Calculated properties

According to WC, CuCdZn4O6 (R3, #146) has a largest local magnetic moment (spin contribution) of 0.544 μB.